According to harmonic transition-state theory on rev-vdW-DF2, the reaction SiClF2* → SiF2* + Cl* on Si-terminated IrSi(011) (axes b < a < c) (remark: this method missed its lab check on barriers) has a log10 of the forward rate constant in s⁻¹ (200 °C) of 12.3, a log10 of the forward rate constant in s⁻¹ (300 °C) of 12.4, a log10 of the forward rate constant in s⁻¹ (400 °C) of 12.4 and a log10 of the backward rate constant in s⁻¹ (300 °C, per site at unit coverages) of 7.5.

According to PBE0-D3(BJ)//ωB97X-D3(BJ), the product complex of the gas-phase protolysis RuCp2 + CH3OH → Ru(CH3O)Cp + CpH (S = 0) (remark: not checked against measurements) has an enthalpy at 298 K relative to the separated reactants of 141.9 kJ/mol.